First-principles data

The (001) surface of GdMoO4Cl (C2/m) (ending in O over Mo) was studied in r2SCAN, where its outward relaxation of surface O atoms relative to the slab center equals -0.09 angstrom.

Within r2SCAN, a Ca5Al2Si3O14(010) slab (C2/c, monoclinic) (top layer 2 O (out of 8 O), then 6 O (out of 8 O) and Ca) is found to have an outward relaxation of surface O atoms relative to the slab center of -0.11 angstrom.

an alpha-bismuth(0001) slab (top layer Bi, then Bi) was studied in r²SCAN+rVV10, where its outward relaxation of surface Bi atoms relative to the slab center equals 0.07 angstrom.

Within r²SCAN+rVV10, the (001) surface of Ag3SiSe4 (I-42m) (ending in half a plane of Ag over 2 Se) is found to have an outward relaxation of surface Ag atoms relative to the slab center of -1.39 angstrom.

a Sr2MnGe2O7 melilite(101) slab (top layer O (out of GeO2), then Sr, O, GeO (out of GeO2) and O) was studied in r²SCAN+U, where its outward relaxation of surface O atoms relative to the slab center equals 0.00 angstrom.

Within r2SCAN, a Ca2SeS(21-34) slab (R-3m, rhombohedral) (top layer Ca2SeS, then Ca2SeS) is found to have an outward relaxation of surface Ca atoms relative to the slab center of -0.16 angstrom, an outward relaxation of surface Se atoms relative to the slab center of 0.12 angstrom and an outward relaxation of surface S atoms relative to the slab center of -0.06 angstrom.

a CoPd3(100) slab (P4/mmm, tetragonal) (top layer a half layer of Pd, then CoPd) was studied in r2SCAN, where its outward relaxation of surface Pd atoms relative to the slab center equals -0.14 angstrom.

Within r²SCAN+U, the (11-20) surface of InAlVF6 (P312) (ending in F over F and F) is found to have an outward relaxation of surface F atoms relative to the slab center of -0.21 angstrom.

a MnNi2Al3(103) slab (P4/mmm, tetragonal) (top layer MnNi2Al3, then MnNi2Al3) was studied in r2SCAN, where its outward relaxation of surface Al atoms relative to the slab center equals 0.09 angstrom, its outward relaxation of surface Ni atoms relative to the slab center equals -0.11 angstrom and its outward relaxation of surface Mn atoms relative to the slab center equals 0.05 angstrom.

a corundum-type gallium oxide(01-12) slab (top layer O, then Ga) was studied in r2SCAN, where its outward relaxation of surface O atoms relative to the slab center equals -0.03 angstrom.

Within r2SCAN, the (010) surface of CaB3O5(OH) (Pna21) (ending in OH over O) is found to have an outward relaxation of surface O atoms relative to the slab center of -0.25 angstrom and an outward relaxation of surface H atoms relative to the slab center of 0.18 angstrom.

an Ag2PtF6(0001) slab (R-3, rhombohedral) (top layer 3 F, then Ag) was studied in r²SCAN+rVV10, where its outward relaxation of surface F atoms relative to the slab center equals 0.01 angstrom.

a SrCa2P2(0001) slab (P-3m1, trigonal) (top layer Ca, then P) was studied in r²SCAN+rVV10, where its outward relaxation of surface Ca atoms relative to the slab center equals 0.01 angstrom.

a half-Heusler YAuSn(110) slab (top layer YAuSn, then YAuSn) was studied in r2SCAN, where its outward relaxation of surface Y atoms relative to the slab center equals -0.04 angstrom, its outward relaxation of surface Au atoms relative to the slab center equals -0.09 angstrom and its outward relaxation of surface Sn atoms relative to the slab center equals 0.20 angstrom.

Within r2SCAN, a PuRu3B2(0001) slab (P6/mmm, hexagonal) (top layer a half layer of PuB2, then 3 Ru) is found to have an outward relaxation of surface Pu atoms relative to the slab center of 0.09 angstrom and an outward relaxation of surface B atoms relative to the slab center of -0.22 angstrom.

a TaCo3(10-11) slab (R-3m, rhombohedral) (top layer a half layer of Co, then 2 Co and Co) was studied in r2SCAN, where its outward relaxation of surface Co atoms relative to the slab center equals -0.07 angstrom.